Calculations on a surface Hf atom (bonded to 4 O and 2 H; 0.8 Å below the adsorbate-free surface's top heavy atom) beside reacted SiHMe3 (split into C3H9Si (on Hf and O) and H (on Hf)) on clean monoclinic HfO2(001) surface (coverage 0.95 per nm²) with PBEsol ΔSCF on r²SCAN+rVV10 geometries (remark: its lab check passed, but had no case like this; the surface is metastable, as it has a lower form; other products may be lower; less sure for a transition metal in a compound) yield an E_B(Hf 4f7/2) − E_B(substrate Hf 4f7/2) of 0.00 eV.